| crystal | symmetry | case | theory | remark | result |
|---|---|---|---|---|---|
| monoclinic IGZO | P2/m, #10 | O<sub>i</sub>, Ga/Zn row ordering, q = +1, S = 1/2, near-Cs symmetry | PBEsol on HSE06 geometries | the state is in doubt | net unpaired spin on all gallium atoms combined 0.00 electrons; net unpaired spin on all indium atoms combined 0.01 electrons; net unpaired spin on all oxygen atoms combined 0.98 electrons; net unpaired spin on all zinc atoms combined 0.01 electrons |
| the reaction N2H4* → 2 NH2* on Ru(0001) precovered with 1.3 (Cp) per nm² | - | 1.59 nm² cell | r2SCAN+rVV10//rev-vdW-DF2 | the same calculation in rev-vdW-DF2 missed its lab check on clean surfaces' barriers | forward activation barrier from the adsorbed reactant 0.35 eV; reverse barrier height, E<sub>b</sub>,rev, from products at infinite separation on the surface 2.36 eV |
| an O vacancy holding two H in amorphous In-Ga oxide (In:Ga = 1:2) | - | mean over sites, Fermi level at the conduction band minimum, against ½O2 and ½H2 | HSE06 (relaxed in HSE06) | a learned potential made the glass; not checked against measurements | E<sub>form</sub>, charge state +2 3.17 eV; E<sub>form</sub>, charge state 0 3.89 eV |
| α-cristobalite SiO<sub>2</sub>(101) terminated by 4.9 non-geminal single silanol groups per nm² | - | reaction O-Zr(C5H5)(NMe2)2* + H → O-Zr(C5H5)(NMe2)* + HNMe2 (ligand's removal by a hydrogen atom; following O-H* + ZrCp(NMe2)3 → O-Zr(C5H5)(NMe2)2* + HNMe2; the grafted Zr is bonded to one O of the surface), 1.63 nm² slab cell | transition-state theory on rev-vdW-DF2//r2SCAN+rVV10 | not checked against measurements; the surface has already gained unpaired spins | base-10 logarithm of the rate constant (s⁻¹) at 100 °C, with the adsorbed state as the initial state 11.4; base-10 logarithm of the rate constant (s⁻¹) at 200 °C, with the adsorbed state as the initial state 11.8; base-10 logarithm of the rate constant (s⁻¹) at 300 °C, with the adsorbed state as the initial state 12.0; base-10 logarithm of the rate constant (s⁻¹) at 400 °C, with the adsorbed state as the initial state 12.2 |
| loss of one H atom from adsorbed AlH<sub>3</sub> to the Mo(110) surface, leaving AlH<sub>2</sub>* and H* | - | - | rev-vdW-DF2 | this method puts whole depositions too far uphill | Δ<sub>r</sub>E for separately adsorbed species -0.24 eV |
| hexagonal tantalum disilicide | P6<sub>2</sub>22, #180 | Ti<sub>Ta</sub> | r2SCAN + defect scattering theory | not checked against measurements | isotropic average of the dilute-limit defect resistivity per at.% 6.44 μΩ cm per at.%; specific residual resistivity along the a axis (dilute limit) 8.29 μΩ cm per at.%; residual resistivity increase per at.% of defects along [001], dilute limit 2.75 μΩ cm per at.% |
| exchange reaction TaF<sub>5</sub>(g) + SiH<sub>2</sub>Cl<sub>2</sub>(g) → TaHF<sub>4</sub>(g) + SiHCl<sub>2</sub>F(g) | - | - | r2SCAN-D4//ωB97X-D3(BJ) | not checked against measurements | heat of reaction ΔH at 298 K 33.7 kJ mol⁻¹ |
| the reaction Rh(acac)(CO)2* + O* → Rh(CO)2* + CH3C(O)2CHC(CH3)O* on Rh(111) precovered with 7.6 O per nm² | - | 1.57 nm² cell, acac: acetylacetonate | harmonic transition-state theory on RPBE//rev-vdW-DF2 | the layer rearranges into a higher form than its reference, and a lower one may exist; the search may have missed a lower arrangement of the layer; the barrier may be too low, as DFT didn't follow the whole path; DFT didn't follow the whole path; may be too fast, as any rise to the separated fragments isn't counted | log10 k<sub>fwd</sub> (s⁻¹ per site, unit coverages) at 200 °C -7.7; log10 k<sub>fwd</sub> (s⁻¹ per site, unit coverages) at 300 °C -4.0; log10 k<sub>fwd</sub> (s⁻¹ per site, unit coverages) at 400 °C -1.4 |
| amorphous Si<sub>3</sub>N<sub>4</sub> with 4.3×10¹⁴ cm⁻² NH<sub>2</sub> and 4.3×10¹⁴ cm⁻² NH | - | reaction [C2H3O2]* + HfCp(NMe2)3 → NMe2* + [C2H3O2]Hf(C5H5)(NMe2)2 (HfCp(NMe2)3 = (cyclopentadienyl)tris(dimethylamido)hafnium) at a full inhibitor layer of acetic acid (bound by AcOH + NH2* → C2H3O2* + NH3; 4.3 per nm²), less one molecule per cell,, lateral cell area: 1.16 nm² | r2SCAN+rVV10 | not checked against measurements; from a constrained structure, not a true saddle; its edge-sharing tetrahedra may be unusually reactive; one patch of a glass that a learned potential made; the slab has a lower form | ΔE‡ relative to the separated reactants 0.72 eV; barrier height measured from the adsorbed state 1.65 eV |
| gas-phase oxidative addition Mo(CH2CHCH2)Cp(CO) + CH3OH → MoH(CH2CHCH2)(CH3O)Cp(CO) | - | - | ωB97X-D3(BJ) | - | Hirshfeld (stockholder) charge of molybdenum in the product 0.47 e |
| SiF<sub>2</sub> on the bare TiN(100) surface | - | non-dissociative adsorption, θ = 0.86 nm⁻² | r2SCAN+rVV10 | this method missed its lab check | electronic adsorption energy ΔE<sub>ads</sub>, exothermic negative -2.19 eV |
| polar o-Hf<sub>0.75</sub>Zr<sub>0.25</sub>O<sub>2</sub> with 6.25% of the cations replaced by Ga and 1.56% of the O sites left vacant as compensation | - | fully relaxed Hf<sub>23</sub>Zr<sub>7</sub>Ga<sub>2</sub>O<sub>63</sub> supercell, one special quasi-random structure | PBEsol | not checked against measurements | isotropic aggregate bulk modulus, (K<sub>V</sub> + K<sub>R</sub>)/2 202 GPa; isotropic aggregate shear modulus, (G<sub>V</sub> + G<sub>R</sub>)/2 95 GPa |
| additional indium atom in the amorphous Si<sub>3</sub>N<sub>4</sub> matrix | - | charge q = +1, E<sub>F</sub> − E<sub>VBM</sub> = E<sub>g</sub>/2, mean of the per-cell minimum-energy sites | DD-PBE0 on r2SCAN geometries | not checked against measurements; a learned potential made the glass; the guest binds to a flaw of the glass in some cells; the glass settled further in some cells | solution energy referenced to the isolated In atom -0.91 eV |
| amorphous TiO2 | - | one He atom, at one cell's bottleneck, centred 1.77 Å from the nearest atom of the undisturbed glass, closest contact He to O 2.03 Å | rev-vdW-DF2 on r2SCAN+rVV10 geometries | not checked against measurements; a learned potential made the glass; what the saddle joins is unconfirmed; the barrier is only a lower bound for its path | E<sub>TS</sub> − E<sub>gas</sub> for permeation (TS: highest point of the easiest path through the glass, gas: free-gas reference state) 1.33 eV; diffusion activation energy E<sub>D</sub> (maximum along the most favourable pathway through the glass, measured from the most stable site) 1.16 eV |
| bcc niobium | - | migration of the Re<sub>Nb</sub>–V<sub>Nb</sub> pair, path: the lowest for long-range travel | PBEsol | this method makes the host too soft in shear; this method missed its lab check | migration energy E<sub>m</sub> at ΔV/V<sub>0</sub> = -1.5% (hydrostatic) 1.805 eV; migration energy E<sub>m</sub> at ΔV/V<sub>0</sub> = +1.5% (hydrostatic) 1.800 eV; activation energy for migration in the most favorable orientation, (110) biaxial strain of -2% 1.714 eV; activation energy for migration in the most favorable orientation, (110) biaxial strain of +2% 1.726 eV; E<sub>m</sub> under [100] uniaxial stress at -1% strain (most favourable orientation) 1.792 eV; E<sub>m</sub> under [100] uniaxial stress at +1% strain (most favourable orientation) 1.793 eV |
| the reaction SiH3Cl* → SiH2Cl* + H* on Ni/Si-terminated NiSi(111) precovered with 2.6 Si per nm² | - | 1.16 nm² cell | optB88-vdW//rev-vdW-DF2 | not checked against measurements | Δ<sub>r</sub>E for separately adsorbed species -0.68 eV |